{"formula": "ordered In0.25Al0.75P0.5Sb0.5", "sg": "Cmm2", "xc": "SG4", "average volume per atom [Å³/atom]": 26}
{"formula": "Mg3Y4Ag", "sg": "P4/mmm", "xc": "PET-OMat-S (machine-learned potential)", "average volume per atom [Å³/atom]": 26}